Computed values

When atomic Cl on H/Si(110) with a single H bonded to each top Si atom (areal density of adsorbates: 0.80 nm⁻²) is calculated with r²SCAN+rVV10 (remark: a bond of the surface opens), the shortest Cl_ads–Si_surf bond distance is 2.09 Å.

We ran transition-state theory on optB88-vdW//r²SCAN+rVV10 on the reaction [C2H3O2]* + RuCp2 → C5H5* + [C2H3O2]Ru(C5H5)* (RuCp2 = bis(cyclopentadienyl)ruthenium) at a full inhibitor layer of acetic acid (bound by AcOH → C2H3O2* + ½ H2; 7.6 per nm²) on bare Ru(0001) (1.57 nm² cell, gas at 10 Pa) (remark: not checked against measurements; from a constrained structure, not a true saddle; the final products' energy is unknown; with estimated vibrations) and found that its log10 of the net turnover frequency in s⁻¹ at 150 °C, neglecting competing reactions is -67.8, its log10 of the net turnover frequency in s⁻¹ at 250 °C, neglecting competing reactions is -54.9 and its log10 of the net turnover frequency in s⁻¹ at 350 °C, neglecting competing reactions is -46.1.

We ran r2SCAN on an O atom (bonded to 1 Ga and 2 Zn; 3.12 Å from the defect) at interstitial H (charge -1; as H on metal; nearest metals Ga at 1.8 Å, Zn at 1.8 Å, Zn at 2.0 Å, Ga at 2.7 Å and In at 3.5 Å) in amorphous InGaZnO4 quenched at 270 K/ps (remark: not checked against measurements; a learned potential made the glass; usually not the lowest form at this charge; without the cell's charged background, about 0.2 eV higher per unit of positive charge; with the core hole its sign may differ) and found that its O 1s binding energy shift in the initial-state approximation, relative to the O mean in the pristine film is -0.53 eV and its O 1s binding energy shift in the initial-state approximation, relative to the same atom without the defect is -0.04 eV.

When a C atom (bonded to 3 H and N) of intact adsorbed HNEtMe on bare Pnma-NiSi(010) (shortest cell edge along b) (adsorbed at an areal density of 0.89/nm²) is calculated with RPBE ΔSCF on r²SCAN+rVV10 geometries (remark: its lab check passed, but had no case like this; the thin slab distorts; the surface is metastable, as it has a lower form), the binding energy of the C 1s photoemission line (zero at the Fermi level, calibrated using one measured line) is 286.40 eV.

When a W substitutional on Ge in zinc blende Ge0.5Si0.5 (chemically ordered model, uncharged defects at 1E20/cm³, 2 unpaired e⁻ per defect) is calculated with PBEsol (partly with r²SCAN force constants) + T-matrix and Boltzmann transport (remark: the same calculation in r2SCAN missed its lab check; leaves out scattering by the defect's spin or reorientation; from a small supercell, whose images affect the defect strongly; the real, disordered material conducts heat much less well), the average rate of phonon scattering by defects at 0.5 THz from bond-stiffness changes alone is 0.035 ns⁻¹, the average rate of phonon scattering by defects at 1 THz from bond-stiffness changes alone is 0.61 ns⁻¹, the average rate of phonon scattering by defects at 1.5 THz from bond-stiffness changes alone is 3.9 ns⁻¹, the average rate of phonon scattering by defects at 2 THz from bond-stiffness changes alone is 35 ns⁻¹, the average rate of phonon scattering by defects at 3 THz from bond-stiffness changes alone is 76 ns⁻¹ and the average rate of phonon scattering by defects at 4 THz from bond-stiffness changes alone is 57 ns⁻¹.

When CHCHCHCHCHO/Ni(111) is calculated with r²SCAN+rVV10//rev-vdW-DF2 (remark: the same calculation in rev-vdW-DF2 missed its lab check), the formation energy referenced to gas-phase CH4, H2O and H2 is 5.34 eV.

We ran rev-vdW-DF2//r²SCAN+rVV10 on the reaction O-H* + MoO2Br2 → O-MoO2Br* + HBr on a-HfO2 (6.7 OH/nm²) (slab cell with a surface area of 1.19 nm²) (remark: not checked against measurements; one patch of a glass that a learned potential made) and found that its reaction energy with the products still adsorbed, referenced to the separated reactants is -1.11 eV, its ΔE_rxn (separated reactants → separated products) is -0.87 eV and its desorption energy E_des of the gas-phase product is 0.24 eV.

We ran ωB97M-V//ωB97X-D3(BJ) on InH2(OH)⁻(g) → InH2(g) + OH⁻(g) (remark: not checked against measurements) and found that its ΔE_diss(0 K) is 2.78 eV.

When [Al(C6H6NO6)(H2O)2] (solvent: water) (octahedral, singlet, ligand bound by 1 amine N and 3 carboxyl O; ligand, in any protonation state: nitrilotriacetate) is calculated with B3LYP-D4/C-PCM with no outer waters, the bond distance from aluminum to the nearest carboxyl oxygen of the ligand is 1.857 Å, the max r(Al–O) for bound carboxyl O is 1.871 Å, the length of the bond between Al and the amine N of the ligand is 2.076 Å, the shortest Al–OH2 bond length is 1.901 Å and the largest Al–Ow bond distance is 1.957 Å.

We ran r2SCAN on an In atom (neighbours O at 2.05, 2.13, 2.15, 2.17 and 2.23 Å; nearest metal Ga at 2.89 Å; 2.36 Å from the defect) at an O vacancy (charge +1; the missing O was bonded to 3 In and 1 Ga; nearest metals Ga at 1.8 Å, In at 2.4 Å, In at 2.4 Å, In at 2.5 Å and Ga at 3.6 Å) in non-crystalline In–Ga–Zn oxide with [In]:[Ga]:[Zn] = 2:1:2 (remark: not checked against measurements; a learned potential made the glass; this method's Ga and In couplings were 30 to 70% too small in two measured radicals; the isotropic part lacks core polarization; this form is never the stable one in HSE06) and found that its a_iso(¹¹⁵In) is 59.4 MHz, its A_min(¹¹⁵In) (hyperfine principal value of smallest magnitude) is 54.8 MHz, its principal ¹¹⁵In hyperfine coupling constant of intermediate magnitude is 56.0 MHz and its principal hyperfine parameter Aii of ¹¹⁵In (largest in magnitude) is 67.3 MHz.

We ran r²SCAN+rVV10 with HSE06 band edges on Sb on Mo's site in 3R-MoS2 (space group R3m) (in the growth that favours it most, with chemical potentials relative to the elements of -0.79 eV for Sb and -2.97 eV for Mo) (remark: the defect may not keep this charge in a larger cell; not checked against measurements) and found that its formation energy E_f of the defect with charge +1 for a Fermi level at the top of the valence band is 4.02 eV.

We ran ωB97M-V//ωB97X-D3(BJ) on gaseous SnH2(OiPr) (name: dihydrido(isopropoxo)tin) (remark: not checked against measurements) and found that its ionization energy (adiabatic) is 7.13 eV.

When the reaction [C2H5O]* + Mo(NtBu)2(NMe2)2 → NMe2* + [C2H5O]Mo(NtBu)2(NMe2) (Mo(NtBu)2(NMe2)2 = bis(tert-butylimido)bis(dimethylamido)molybdenum) at a full inhibitor layer of ethanol (bound by EtOH + OH* → C2H5O* + H2O; 5.4 per nm²), less one molecule per cell, on a-Al2O3 (7.2 OH/nm²) (1.11 nm² surface unit cell, gas-phase pressure of 10 Pa) is calculated with transition-state theory on HSE06-D3(BJ)//r²SCAN+rVV10 (remark: not checked against measurements; from a constrained structure, not a true saddle; one patch of a glass that a learned potential made; the constraint may raise the top; the slab has a lower form; with estimated vibrations), the log10 of the reaction probability per impingement at T = 250 °C is -21.3.

When As in an interstitial position in hexagonal molybdenum disilicide (using elemental reference phases for the atomic chemical potentials) is calculated with rev-vdW-DF2 with HSE06 band edges (remark: an unsure finite-size correction; a lower state may be missing; not checked against measurements), the defect formation enthalpy with the Fermi energy at midgap is 9.13 eV and the thermodynamically stable charge state at EF = E_VBM + Eg/2 is -1 e.

When a Mo atom (in Cl2MoO; bonded to O and 2 Cl, and to 2 O of the surface) of the adsorbed product of the step O-MoOCl3* + H → O-MoOCl2* + HCl (earlier: MoOCl4 binds at O-H and loses Cl as HCl) on α-cristobalite SiO2(101) with 4.9 single silanols per nm² (coverage 0.61 per nm²) is calculated with PBEsol ΔSCF on r²SCAN+rVV10 geometries (remark: its lab check passed, but had no case like this; its calibration, in a metal, may not carry over; the product may have lower forms; about the mean of a spin-split line; functionals disagree widely; less sure for a transition metal in a compound), the Mo 3d5/2 XPS binding energy referred to the vacuum level of the surface before adsorption and calibrated to a single measured peak is 237.28 eV.

When Be on Ga's site at the intrinsic stacking fault on (111) in GaAs (gallium arsenide) (space group F-43m) (charge state -1, relative to its bulk site on the lower-energy side of the polar fault) is calculated with HSE06 on r²SCAN geometries (VASP) (remark: not checked against measurements; uncertain by about 0.005 eV from the potential step across the fault), the segregation energy in a hexagonally stacked layer 0.4 Å from the fault centre towards the cation face is 0.038 eV, the site energy at 2.9 Å from the fault center toward the anion face (hexagonal stacking) is 0.025 eV and the relative energy of the site with local cubic stacking 3.7 Å from the fault midplane on the cation-face side is 0.015 eV.